DFT results

Compound; System; Method; Remark; Result
hydrogen interstitial (H_i) in a-In-Ga-Zn-O with In:Ga:Zn = 2:2:1; 168-atom sample no. 1; DD-PBE0 + transition-state theory with r²SCAN prefactors; "a learned potential made the glass; the activation energy is too high, to judge by measurements"; "Ea from an Arrhenius fit of the defect diffusivity over 100–400 °C, charge state +1 1.29 eV; log10 of the Arrhenius prefactor of the diffusivity in cm²/s for charge +1 between 100 and 400 °C -0.8"
surface reaction Ta(CH3O)3(NH3)* → Ta(CH3O)3* + NH3* on the N termination of ε-phase TaN(10-11); -; harmonic transition-state theory on r²SCAN+rVV10//rev-vdW-DF2; the same calculation in rev-vdW-DF2 missed its lab check on barriers; "log10 of the forward rate constant in s⁻¹ at 200 °C 3.1; log10 of the forward rate constant in s⁻¹ at 300 °C 4.9; log10 of the forward rate constant in s⁻¹ at 400 °C 6.3; log10 of the reverse rate constant in s⁻¹ at 300 °C, per site at unit coverages -3.8"
second transition state in the aqueous cleavage of the Si-Si bond of SiH-Si under the dimer of a nine-atom cage cut from Si(100) and capped with H (a cluster model of silicon) by HF; "3 further explicit waters, etchant at 1 mol/L, direct path with no adduct; at this point: 2 H transfers"; ωB97M-V/SMD//B3LYP-D4; -; "intrinsic atomic orbital (IAO) charge on the Si center 0.73 e; IAO partial charge of the leaving silicon atom -0.27 e"
tetragonal germanium dioxide; point defect Si_i, in the growth that favours it most, with chemical potentials relative to the elements of -3.61 eV for Si; r²SCAN with HSE06 band edges; "a lower state may be missing; an unsure finite-size correction; not checked against measurements"; "formation energy at the VBM for charge state +4 -5.07 eV; formation energy at the VBM for charge state +3 -1.99 eV; defect formation energy at mid-gap 2.44 eV"